DFT results

compound & space group & functional & bulk over shear modulus & longitudinal sound speed [km/s] & transverse sound speed [km/s] & mean sound speed [km/s] & Debye temperature [K] & minimum lattice thermal conductivity [W/(m K)] \\
\hline
PdPt3Se8 & R-3m & r²SCAN+rVV10 & 1.97 & 2.89 & 1.59 & 1.77 & 187 & 0.42 \\